Compound & Space group & System & Method & Remark & Result \\
\hline
Ca$_{4}$SbPO & I4mm & - & r2SCAN & - & E$_{hull}$ 5 meV per atom; cohesive energy E$_{c}$ 4.32 eV atom⁻¹; theoretical density 3.27 g/cm³; formation energy per atom including spin-orbit coupling -1.878 eV atom⁻¹ \\
beta-RuP4 & P-1 & at 600 K & r2SCAN & - & lattice thermal conductivity along the a axis within a single 100 nm grain 8.2 W m⁻¹ K⁻¹; single-grain lattice thermal conductivity κ$_{l}$ (b axis, 100 nm grain) 8.0 W m⁻¹ K⁻¹; phonon thermal conductivity in the c direction inside one 100 nm grain 7.7 W m⁻¹ K⁻¹ \\
BaCu2O4 & I41/a & electrons & r²SCAN with spin–orbit coupling & The undoped crystal's own electrons and holes change the coefficient by 10 μV/K or more up to 10¹⁸ per cm³ at 600 K and up to 10²⁰ at 900 K, and the second set's often at heavier doping and lower temperature too. Those values, of which some even have their sign reversed, hang on the gap, and on giving electrons and holes the same relaxation time. r2SCAN usually makes a gap too narrow. HSE06 gives these bands a gap of 2.22 eV; The electrons are so heavy that they may hop rather than move in bands, which the calculation assumes & S (300 K, doping 1e+18 cm⁻³) -835 μV K⁻¹; S (300 K, doping 1e+19 cm⁻³) -637 μV K⁻¹; S (300 K, doping 1e+20 cm⁻³) -438 μV K⁻¹; S (300 K, doping 1e+21 cm⁻³) -239 μV K⁻¹ \\
ordered Sr$_{0.75}$Ca$_{0.25}$Se & Cmmm & free holes & HSE06 with spin–orbit coupling & - & S (600 K, doping 1e+18 cm⁻³) 587 μV K⁻¹; S (600 K, doping 1e+19 cm⁻³) 390 μV K⁻¹; S (600 K, doping 1e+20 cm⁻³) 202 μV K⁻¹; S (600 K, doping 1e+21 cm⁻³) 72 μV K⁻¹ \\